{"compound": "MnP-type palladium monogermanide", "system": "r2SCAN-relaxed structure, b < a < c", "method": "LAK + Boltzmann transport with a constant relaxation time", "remark": "the same calculation in r2SCAN missed its lab check on Hall coefficients for a constant mean free path; a component's sign depends on the scattering that is assumed", "ordinary weak-field Hall coefficient at 295 K (negative if electron-like) (field along a) [×10⁻¹⁰ m³/C]": -0.123, "ordinary weak-field Hall coefficient at 295 K (negative if electron-like) (field along b) [×10⁻¹⁰ m³/C]": -2.86, "ordinary weak-field Hall coefficient at 295 K (negative if electron-like) (field along c) [×10⁻¹⁰ m³/C]": 0.489, "ordinary weak-field Hall coefficient at 295 K (negative if electron-like) (averaged over directions) [×10⁻¹⁰ m³/C]": -0.831}
{"compound": "Cd3 Y1", "space_group": "Cmcm, no. 63", "system": "relaxed using the r2SCAN functional, c the shortest axis and b the longest", "method": "HSE06 + Boltzmann transport with a constant relaxation time", "remark": "the same calculation in r2SCAN missed its lab check on Hall coefficients for a constant mean free path; the mean Hall coefficient's sign depends on the scattering that is assumed", "ordinary weak-field Hall coefficient at 295 K (negative if electron-like) (field along a) [×10⁻¹⁰ m³/C]": -1.38, "ordinary weak-field Hall coefficient at 295 K (negative if electron-like) (field along b) [×10⁻¹⁰ m³/C]": -1.30, "ordinary weak-field Hall coefficient at 295 K (negative if electron-like) (field along c) [×10⁻¹⁰ m³/C]": 0.653, "ordinary weak-field Hall coefficient at 295 K (negative if electron-like) (averaged over directions) [×10⁻¹⁰ m³/C]": -0.676}
{"compound": "Pd4 Y3", "space_group": "R-3, no. 148", "system": "r2SCAN lattice parameters and atomic positions", "method": "PBEsol + Boltzmann transport with a constant mean free path", "remark": "the same calculation in r2SCAN missed its lab check; the mean Hall coefficient's sign depends on the scattering that is assumed", "ordinary weak-field Hall coefficient at 295 K (negative if electron-like) (field along a) [×10⁻¹⁰ m³/C]": -0.011, "ordinary weak-field Hall coefficient at 295 K (negative if electron-like) (field along c) [×10⁻¹⁰ m³/C]": 2.31, "ordinary weak-field Hall coefficient at 295 K (negative if electron-like) (averaged over directions) [×10⁻¹⁰ m³/C]": 0.761}
{"compound": "fluorite-type LuH2", "space_group": "Fm-3m", "system": "r2SCAN structure", "method": "HSE06 + Boltzmann transport with a constant mean free path", "remark": "the same calculation in r2SCAN missed its lab check", "ordinary weak-field Hall coefficient at 295 K (negative if electron-like) [×10⁻¹⁰ m³/C]": 0.130}
{"compound": "L21 Ni2VAl", "system": "r2SCAN lattice parameters and atomic positions", "method": "HSE06 + Boltzmann transport with a constant relaxation time", "remark": "the same calculation in r2SCAN missed its lab check on Hall coefficients for a constant mean free path; the lattice has imaginary phonons at 295 K in one or more functionals", "ordinary weak-field Hall coefficient at 295 K (negative if electron-like) [×10⁻¹⁰ m³/C]": 1.46}
{"compound": "La1 Pt1 Sn1", "space_group": "P-62m, no. 189", "system": "r2SCAN lattice parameters and atomic positions", "method": "r2SCAN + Boltzmann transport with a constant relaxation time", "remark": "this method missed its lab check on Hall coefficients for a constant mean free path; the mean Hall coefficient's sign depends on the scattering that is assumed; so anisotropic that a polycrystal's value can lie far from the mean", "ordinary weak-field Hall coefficient at 295 K (negative if electron-like) (field along a) [×10⁻¹⁰ m³/C]": -0.669, "ordinary weak-field Hall coefficient at 295 K (negative if electron-like) (field along c) [×10⁻¹⁰ m³/C]": 9.78, "ordinary weak-field Hall coefficient at 295 K (negative if electron-like) (averaged over directions) [×10⁻¹⁰ m³/C]": 2.81}
{"compound": "La2Ni2Zn", "space_group": "Immm", "system": "r2SCAN structure, axes a < b < c", "method": "LAK + Boltzmann transport with a constant mean free path", "remark": "the same calculation in r2SCAN missed its lab check; a component's sign depends on the scattering that is assumed", "ordinary weak-field Hall coefficient at 295 K (negative if electron-like) (field along a) [×10⁻¹⁰ m³/C]": -2.95, "ordinary weak-field Hall coefficient at 295 K (negative if electron-like) (field along b) [×10⁻¹⁰ m³/C]": 2.54, "ordinary weak-field Hall coefficient at 295 K (negative if electron-like) (field along c) [×10⁻¹⁰ m³/C]": 2.82, "ordinary weak-field Hall coefficient at 295 K (negative if electron-like) (averaged over directions) [×10⁻¹⁰ m³/C]": 0.805}
{"compound": "L12 LaPb3", "space_group": "Pm-3m", "system": "r2SCAN structure", "method": "LAK + Boltzmann transport with a constant relaxation time", "remark": "the same calculation in r2SCAN missed its lab check on Hall coefficients for a constant mean free path; the mean Hall coefficient's sign depends on the scattering that is assumed", "ordinary weak-field Hall coefficient at 295 K (negative if electron-like) [×10⁻¹⁰ m³/C]": -0.196}
{"compound": "BaPtSb", "space_group": "P-6m2", "system": "r2SCAN structure", "method": "r2SCAN + Boltzmann transport with a constant mean free path", "remark": "this method missed its lab check; without dispersion, so weakly bound layers or chains may lie too far apart; so anisotropic that a polycrystal's value can lie far from the mean", "ordinary weak-field Hall coefficient at 295 K (negative if electron-like) (field along a) [×10⁻¹⁰ m³/C]": 7.32, "ordinary weak-field Hall coefficient at 295 K (negative if electron-like) (field along c) [×10⁻¹⁰ m³/C]": 5.65, "ordinary weak-field Hall coefficient at 295 K (negative if electron-like) (averaged over directions) [×10⁻¹⁰ m³/C]": 6.76}
{"compound": "Na2 Tl1", "space_group": "C2221, no. 20", "system": "DFT-r2SCAN optimised structure, a_0 < c_0 < b_0", "method": "PBEsol + Boltzmann transport with a constant relaxation time", "remark": "the same calculation in r2SCAN missed its lab check on Hall coefficients for a constant mean free path", "ordinary weak-field Hall coefficient at 295 K (negative if electron-like) (field along a) [×10⁻¹⁰ m³/C]": -3.72, "ordinary weak-field Hall coefficient at 295 K (negative if electron-like) (field along b) [×10⁻¹⁰ m³/C]": -93.5, "ordinary weak-field Hall coefficient at 295 K (negative if electron-like) (field along c) [×10⁻¹⁰ m³/C]": -116, "ordinary weak-field Hall coefficient at 295 K (negative if electron-like) (averaged over directions) [×10⁻¹⁰ m³/C]": -70.9}
{"compound": "In3 Pd5", "space_group": "Pbam, no. 55", "system": "relaxed using the r2SCAN functional, c the shortest axis and b the longest", "method": "r2SCAN + Boltzmann transport with a constant mean free path", "remark": "this method missed its lab check; the mean Hall coefficient's sign depends on the scattering that is assumed", "ordinary weak-field Hall coefficient at 295 K (negative if electron-like) (field along a) [×10⁻¹⁰ m³/C]": -2.32, "ordinary weak-field Hall coefficient at 295 K (negative if electron-like) (field along b) [×10⁻¹⁰ m³/C]": -3.81, "ordinary weak-field Hall coefficient at 295 K (negative if electron-like) (field along c) [×10⁻¹⁰ m³/C]": -0.818, "ordinary weak-field Hall coefficient at 295 K (negative if electron-like) (averaged over directions) [×10⁻¹⁰ m³/C]": -2.32}
{"compound": "Al5 Br2 La4", "space_group": "Cmmm, no. 65", "system": "relaxed using the r2SCAN functional, c the shortest axis and b the longest", "method": "HSE06 + Boltzmann transport with a constant mean free path", "remark": "the same calculation in r2SCAN missed its lab check; so anisotropic that a polycrystal's value can lie far from the mean", "ordinary weak-field Hall coefficient at 295 K (negative if electron-like) (field along a) [×10⁻¹⁰ m³/C]": -14.4, "ordinary weak-field Hall coefficient at 295 K (negative if electron-like) (field along b) [×10⁻¹⁰ m³/C]": -7.40, "ordinary weak-field Hall coefficient at 295 K (negative if electron-like) (field along c) [×10⁻¹⁰ m³/C]": -17.9, "ordinary weak-field Hall coefficient at 295 K (negative if electron-like) (averaged over directions) [×10⁻¹⁰ m³/C]": -13.3}
{"compound": "ScIr3B", "space_group": "Pm-3m", "system": "r2SCAN structure", "method": "PBEsol + Boltzmann transport with a constant mean free path", "remark": "the same calculation in r2SCAN missed its lab check", "ordinary weak-field Hall coefficient at 295 K (negative if electron-like) [×10⁻¹⁰ m³/C]": 0.463}
{"compound": "Zr4Al3", "space_group": "P6/mmm", "system": "r2SCAN structure", "method": "LAK + Boltzmann transport with a constant mean free path", "remark": "the same calculation in r2SCAN missed its lab check; may not be converged", "ordinary weak-field Hall coefficient at 295 K (negative if electron-like) (field along a) [×10⁻¹⁰ m³/C]": 0.513, "ordinary weak-field Hall coefficient at 295 K (negative if electron-like) (field along c) [×10⁻¹⁰ m³/C]": 5.47, "ordinary weak-field Hall coefficient at 295 K (negative if electron-like) (averaged over directions) [×10⁻¹⁰ m³/C]": 2.17}
{"compound": "Li2AuTl", "space_group": "F-43m", "system": "r2SCAN structure", "method": "r2SCAN + Boltzmann transport with a constant mean free path", "remark": "this method missed its lab check; the lattice has imaginary phonons at 295 K in one or more functionals", "ordinary weak-field Hall coefficient at 295 K (negative if electron-like) [×10⁻¹⁰ m³/C]": 0.596}
{"compound": "zirconium tritelluride (ZrTe3)", "space_group": "P21/m, no. 11", "system": "r2SCAN-relaxed structure, b < a < c", "method": "LAK + Boltzmann transport with a constant mean free path", "remark": "the same calculation in r2SCAN missed its lab check; without dispersion, so weakly bound layers or chains may lie too far apart; a component's sign depends on the scattering that is assumed; so anisotropic that a polycrystal's value can lie far from the mean; numerically unsure, as it hardly conducts in one direction", "ordinary weak-field Hall coefficient at 295 K (negative if electron-like) (averaged over directions) [×10⁻¹⁰ m³/C]": -32.1}
{"compound": "Al1 La1 Pt1", "space_group": "Pnma, no. 62", "system": "r2SCAN-relaxed structure, b < a < c", "method": "LAK + Boltzmann transport with a constant relaxation time", "remark": "the same calculation in r2SCAN missed its lab check on Hall coefficients for a constant mean free path; the mean Hall coefficient's sign depends on the scattering that is assumed", "ordinary weak-field Hall coefficient at 295 K (negative if electron-like) (field along a) [×10⁻¹⁰ m³/C]": 12.0, "ordinary weak-field Hall coefficient at 295 K (negative if electron-like) (field along b) [×10⁻¹⁰ m³/C]": -12.1, "ordinary weak-field Hall coefficient at 295 K (negative if electron-like) (field along c) [×10⁻¹⁰ m³/C]": 6.74, "ordinary weak-field Hall coefficient at 295 K (negative if electron-like) (averaged over directions) [×10⁻¹⁰ m³/C]": 2.21}
{"compound": "Ba5 Pb3", "space_group": "I4/mcm, no. 140", "system": "r2SCAN lattice parameters and atomic positions", "method": "r2SCAN+SOC + Boltzmann transport with a constant relaxation time", "remark": "the same calculation in r2SCAN missed its lab check on Hall coefficients for a constant mean free path; the structure isn't fully relaxed; so anisotropic that a polycrystal's value can lie far from the mean", "ordinary weak-field Hall coefficient at 295 K (negative if electron-like) (field along a) [×10⁻¹⁰ m³/C]": -75.9, "ordinary weak-field Hall coefficient at 295 K (negative if electron-like) (field along c) [×10⁻¹⁰ m³/C]": 86.1, "ordinary weak-field Hall coefficient at 295 K (negative if electron-like) (averaged over directions) [×10⁻¹⁰ m³/C]": -21.9}
{"compound": "Ba3Cd2As4", "space_group": "C2/m", "system": "r2SCAN structure, axes b < c < a", "method": "r2SCAN + Boltzmann transport with a constant mean free path", "remark": "this method missed its lab check; without dispersion, so weakly bound layers or chains may lie too far apart; its Fermi surface is small, so slight doping could change this greatly; it has a gap, or nearly one, in some functional, so may be no metal; a component's sign depends on the scattering that is assumed; the bands' parts of the mean Hall coefficient nearly cancel, so unequal scattering could change even its sign; so anisotropic that a polycrystal's value can lie far from the mean", "ordinary weak-field Hall coefficient at 295 K (negative if electron-like) (averaged over directions) [×10⁻¹⁰ m³/C]": 39.2}
{"compound": "Ge1 Os1 Sc1", "space_group": "P-62m, no. 189", "system": "r2SCAN lattice parameters and atomic positions", "method": "HSE06 + Boltzmann transport with a constant relaxation time", "remark": "the same calculation in r2SCAN missed its lab check on Hall coefficients for a constant mean free path; a component's sign depends on the scattering that is assumed; may not be converged; so anisotropic that a polycrystal's value can lie far from the mean; numerically unsure, as it hardly conducts in one direction", "ordinary weak-field Hall coefficient at 295 K (negative if electron-like) (field along a) [×10⁻¹⁰ m³/C]": 8.59, "ordinary weak-field Hall coefficient at 295 K (negative if electron-like) (field along c) [×10⁻¹⁰ m³/C]": 77.5, "ordinary weak-field Hall coefficient at 295 K (negative if electron-like) (averaged over directions) [×10⁻¹⁰ m³/C]": 31.6}
{"compound": "Li2 Pd1 Sb1", "space_group": "F-43m, no. 216", "system": "r2SCAN lattice parameters and atomic positions", "method": "PBEsol + Boltzmann transport with a constant mean free path", "remark": "the same calculation in r2SCAN missed its lab check", "ordinary weak-field Hall coefficient at 295 K (negative if electron-like) [×10⁻¹⁰ m³/C]": 2.47}
{"compound": "delafossite CoPdO2", "space_group": "R-3m", "system": "r2SCAN structure", "method": "r2SCAN+SOC + Boltzmann transport with a constant mean free path", "remark": "the same calculation in r2SCAN missed its lab check; the mean Hall coefficient's sign depends on the scattering that is assumed; so anisotropic that a polycrystal's value can lie far from the mean; numerically unsure, as it hardly conducts in one direction", "ordinary weak-field Hall coefficient at 295 K (negative if electron-like) (field along a) [×10⁻¹⁰ m³/C]": -1.54, "ordinary weak-field Hall coefficient at 295 K (negative if electron-like) (field along c) [×10⁻¹⁰ m³/C]": -2.40, "ordinary weak-field Hall coefficient at 295 K (negative if electron-like) (averaged over directions) [×10⁻¹⁰ m³/C]": -1.83}
{"compound": "Al4 Ca1", "space_group": "I4/mmm, no. 139", "system": "r2SCAN lattice parameters and atomic positions", "method": "PBEsol + Boltzmann transport with a constant relaxation time", "remark": "the same calculation in r2SCAN missed its lab check on Hall coefficients for a constant mean free path; the mean Hall coefficient's sign depends on the scattering that is assumed; so anisotropic that a polycrystal's value can lie far from the mean", "ordinary weak-field Hall coefficient at 295 K (negative if electron-like) (field along a) [×10⁻¹⁰ m³/C]": 1.07, "ordinary weak-field Hall coefficient at 295 K (negative if electron-like) (field along c) [×10⁻¹⁰ m³/C]": -0.857, "ordinary weak-field Hall coefficient at 295 K (negative if electron-like) (averaged over directions) [×10⁻¹⁰ m³/C]": 0.426}
{"compound": "Zr2InC MAX phase", "space_group": "P63/mmc, no. 194", "system": "r2SCAN lattice parameters and atomic positions", "method": "LAK + Boltzmann transport with a constant relaxation time", "remark": "the same calculation in r2SCAN missed its lab check on Hall coefficients for a constant mean free path; the mean Hall coefficient's sign depends on the scattering that is assumed; so anisotropic that a polycrystal's value can lie far from the mean", "ordinary weak-field Hall coefficient at 295 K (negative if electron-like) (field along a) [×10⁻¹⁰ m³/C]": -5.50, "ordinary weak-field Hall coefficient at 295 K (negative if electron-like) (field along c) [×10⁻¹⁰ m³/C]": 2.16, "ordinary weak-field Hall coefficient at 295 K (negative if electron-like) (averaged over directions) [×10⁻¹⁰ m³/C]": -2.95}
{"compound": "B6 Ca1 Ni12", "space_group": "R-3m, no. 166", "system": "r2SCAN lattice parameters and atomic positions", "method": "LAK + Boltzmann transport with a constant mean free path", "remark": "the same calculation in r2SCAN missed its lab check", "ordinary weak-field Hall coefficient at 295 K (negative if electron-like) (field along a) [×10⁻¹⁰ m³/C]": -1.02, "ordinary weak-field Hall coefficient at 295 K (negative if electron-like) (field along c) [×10⁻¹⁰ m³/C]": 0.380, "ordinary weak-field Hall coefficient at 295 K (negative if electron-like) (averaged over directions) [×10⁻¹⁰ m³/C]": -0.552}
{"compound": "In1 N1 Ti2", "space_group": "P63/mmc, no. 194", "system": "r2SCAN lattice parameters and atomic positions", "method": "r2SCAN+SOC + Boltzmann transport with a constant relaxation time", "remark": "the same calculation in r2SCAN missed its lab check on Hall coefficients for a constant mean free path", "ordinary weak-field Hall coefficient at 295 K (negative if electron-like) (field along a) [×10⁻¹⁰ m³/C]": -9.01, "ordinary weak-field Hall coefficient at 295 K (negative if electron-like) (field along c) [×10⁻¹⁰ m³/C]": -6.37, "ordinary weak-field Hall coefficient at 295 K (negative if electron-like) (averaged over directions) [×10⁻¹⁰ m³/C]": -8.13}
{"compound": "trigonal iridium ditelluride", "system": "r2SCAN lattice parameters and atomic positions", "method": "LAK + Boltzmann transport with a constant relaxation time", "remark": "the same calculation in r2SCAN missed its lab check on Hall coefficients for a constant mean free path; without dispersion, so weakly bound layers or chains may lie too far apart; the mean Hall coefficient's sign depends on the scattering that is assumed", "ordinary weak-field Hall coefficient at 295 K (negative if electron-like) (field along a) [×10⁻¹⁰ m³/C]": -0.212, "ordinary weak-field Hall coefficient at 295 K (negative if electron-like) (field along c) [×10⁻¹⁰ m³/C]": 0.085, "ordinary weak-field Hall coefficient at 295 K (negative if electron-like) (averaged over directions) [×10⁻¹⁰ m³/C]": -0.113}
{"compound": "CrB-type strontium monosilicide", "space_group": "Cmcm, no. 63", "system": "relaxed using the r2SCAN functional, c the shortest axis and b the longest", "method": "r2SCAN+SOC + Boltzmann transport with a constant mean free path", "remark": "the same calculation in r2SCAN missed its lab check; the mean Hall coefficient's sign depends on the scattering that is assumed; so anisotropic that a polycrystal's value can lie far from the mean", "ordinary weak-field Hall coefficient at 295 K (negative if electron-like) (field along a) [×10⁻¹⁰ m³/C]": -19.8, "ordinary weak-field Hall coefficient at 295 K (negative if electron-like) (field along b) [×10⁻¹⁰ m³/C]": 15.5, "ordinary weak-field Hall coefficient at 295 K (negative if electron-like) (field along c) [×10⁻¹⁰ m³/C]": -6.94, "ordinary weak-field Hall coefficient at 295 K (negative if electron-like) (averaged over directions) [×10⁻¹⁰ m³/C]": -3.73}
{"compound": "Ga2 Pd1 Y1", "space_group": "Cmcm, no. 63", "system": "DFT-r2SCAN optimised structure, a_0 < c_0 < b_0", "method": "HSE06 + Boltzmann transport with a constant relaxation time", "remark": "the same calculation in r2SCAN missed its lab check on Hall coefficients for a constant mean free path", "ordinary weak-field Hall coefficient at 295 K (negative if electron-like) (field along a) [×10⁻¹⁰ m³/C]": 3.02, "ordinary weak-field Hall coefficient at 295 K (negative if electron-like) (field along b) [×10⁻¹⁰ m³/C]": 6.25, "ordinary weak-field Hall coefficient at 295 K (negative if electron-like) (field along c) [×10⁻¹⁰ m³/C]": 4.50, "ordinary weak-field Hall coefficient at 295 K (negative if electron-like) (averaged over directions) [×10⁻¹⁰ m³/C]": 4.59}
{"compound": "Cs1 Cu4 Se3", "space_group": "P4/mmm, no. 123", "system": "r2SCAN lattice parameters and atomic positions", "method": "HSE06 + Boltzmann transport with a constant relaxation time", "remark": "the same calculation in r2SCAN missed its lab check on Hall coefficients for a constant mean free path; so anisotropic that a polycrystal's value can lie far from the mean", "ordinary weak-field Hall coefficient at 295 K (negative if electron-like) (field along a) [×10⁻¹⁰ m³/C]": 5.09, "ordinary weak-field Hall coefficient at 295 K (negative if electron-like) (field along c) [×10⁻¹⁰ m³/C]": 5.28, "ordinary weak-field Hall coefficient at 295 K (negative if electron-like) (averaged over directions) [×10⁻¹⁰ m³/C]": 5.16}
{"compound": "Ca1 Ge2 Ni1", "space_group": "Cmcm, no. 63", "system": "relaxed using the r2SCAN functional, c the shortest axis and b the longest", "method": "PBEsol + Boltzmann transport with a constant relaxation time", "remark": "the same calculation in r2SCAN missed its lab check on Hall coefficients for a constant mean free path; a component's sign depends on the scattering that is assumed", "ordinary weak-field Hall coefficient at 295 K (negative if electron-like) (field along a) [×10⁻¹⁰ m³/C]": 2.67, "ordinary weak-field Hall coefficient at 295 K (negative if electron-like) (field along b) [×10⁻¹⁰ m³/C]": 0.283, "ordinary weak-field Hall coefficient at 295 K (negative if electron-like) (field along c) [×10⁻¹⁰ m³/C]": 1.30, "ordinary weak-field Hall coefficient at 295 K (negative if electron-like) (averaged over directions) [×10⁻¹⁰ m³/C]": 1.42}
{"compound": "YAg", "space_group": "Pm-3m", "system": "r2SCAN structure", "method": "r2SCAN+SOC + Boltzmann transport with a constant mean free path", "remark": "the same calculation in r2SCAN missed its lab check", "ordinary weak-field Hall coefficient at 295 K (negative if electron-like) [×10⁻¹⁰ m³/C]": 1.14}